MoS2Cl3 in P21/c; r²SCAN+U+rVV10; electron DOS effective mass 2.4 mₑ; conduction band effective density of states N$_c$ at room temperature 9.3e+19 cm^-3; energy separation to the next conduction band of the same spin 0.04 eV; valence-band hole effective mass 3.3 mₑ; effective hole mass for density of states calculations 7.0 mₑ; effective density of states at the valence band edge at room temperature 4.6e+20 cm^-3
monoclinic K$_8$Br$_4$Cl$_3$ in No. 12; r²SCAN+rVV10; electron DOS effective mass 0.85 mₑ; conduction band effective density of states N$_c$ at room temperature 2e+19 cm^-3; energy separation to the next conduction band of the same spin 1.15 eV; valence-band hole effective mass 3.9 mₑ; effective hole mass for density of states calculations 3.4 mₑ; effective density of states at the valence band edge at room temperature 1.6e+20 cm^-3
monoclinic VLaO$_3$; r²SCAN+U; electron DOS effective mass 16 mₑ; conduction band effective density of states N$_c$ at room temperature 1.6e+21 cm^-3; energy separation to the next conduction band of the same spin 0.01 eV; valence-band hole effective mass 5.9 mₑ; effective hole mass for density of states calculations 10 mₑ; effective density of states at the valence band edge at room temperature 8.1e+20 cm^-3 [expt.: VLaO3 (Pnma): hole mass = 17 m_e (polycrystal, from transport data)]
rhombohedral Nb$_6$YCl$_{18}$ in No. 148; r²SCAN+rVV10; electron DOS effective mass 12 mₑ; conduction band effective density of states N$_c$ at room temperature 1e+21 cm^-3; energy separation to the next conduction band of the same spin 0.75 eV; effective hole mass for density of states calculations 9.6 mₑ; effective density of states at the valence band edge at room temperature 7.5e+20 cm^-3
Ba5Bi3 in P63/mcm; r²SCAN+rVV10; electron DOS effective mass 0.81 mₑ; conduction band effective density of states N$_c$ at room temperature 1.8e+19 cm^-3; energy separation to the next conduction band of the same spin 0.00 eV; valence-band hole effective mass 2.0 mₑ; effective hole mass for density of states calculations 1.9 mₑ; effective density of states at the valence band edge at room temperature 6.6e+19 cm^-3
monoclinic MnNaIBr$_2$ in No. 11; r²SCAN+U+rVV10; electron DOS effective mass 4.1 mₑ; conduction band effective density of states N$_c$ at room temperature 2.1e+20 cm^-3; energy separation to the next conduction band of the same spin 0.22 eV; valence-band hole effective mass 1.1 mₑ; effective hole mass for density of states calculations 3.3 mₑ; effective density of states at the valence band edge at room temperature 1.5e+20 cm^-3
triclinic Fe$_2$Rb$_2$Br$_7$ in No. 1; r²SCAN+U+rVV10; electron DOS effective mass 16 mₑ; conduction band effective density of states N$_c$ at room temperature 1.7e+21 cm^-3; energy separation to the next conduction band of the same spin 0.04 eV; effective hole mass for density of states calculations 15 mₑ; effective density of states at the valence band edge at room temperature 1.5e+21 cm^-3; splitting between the top valence band and the next same-spin band 0.53 eV
V2OsRbO8 in P-1; r²SCAN; electron DOS effective mass 3.8 mₑ; conduction band effective density of states N$_c$ at room temperature 1.8e+20 cm^-3; energy separation to the next conduction band of the same spin 0.27 eV; valence-band hole effective mass 4.6 mₑ; effective hole mass for density of states calculations 6.4 mₑ; effective density of states at the valence band edge at room temperature 4e+20 cm^-3
monoclinic MoSr$_3$NaO$_6$ in No. 15; r²SCAN+U; electron DOS effective mass 2.0 mₑ; conduction band effective density of states N$_c$ at room temperature 7e+19 cm^-3; energy separation to the next conduction band of the same spin 0.10 eV; valence-band hole effective mass 7.5 mₑ; effective hole mass for density of states calculations 5.7 mₑ
rhombohedral P$_3$Te$_2$O$_{12}$ in No. 148; r²SCAN; electron DOS effective mass 22 mₑ; conduction band effective density of states N$_c$ at room temperature 2.6e+21 cm^-3; effective hole mass for density of states calculations 17 mₑ; effective density of states at the valence band edge at room temperature 1.8e+21 cm^-3; splitting between the top valence band and the next same-spin band 0.00 eV
triclinic Fe$_2$LiBr$_8$ in No. 2; r²SCAN+U+rVV10; electron DOS effective mass 13 mₑ; conduction band effective density of states N$_c$ at room temperature 1.1e+21 cm^-3; energy separation to the next conduction band of the same spin 1.34 eV; valence-band hole effective mass 5.2 mₑ; effective hole mass for density of states calculations 7.8 mₑ; effective density of states at the valence band edge at room temperature 5.5e+20 cm^-3
Co3Cr3Te2O16 in Cm; r²SCAN+U; electron DOS effective mass 2.8 mₑ; conduction band effective density of states N$_c$ at room temperature 1.2e+20 cm^-3; spin splitting between the conduction band edges 1.36 eV; valence-band hole effective mass 2.5 mₑ; effective hole mass for density of states calculations 3.8 mₑ